First-principles data

## Al4GaAu3La2 [P-4m2]
DFT-r2SCAN results
bulk modulus B: 99 GPa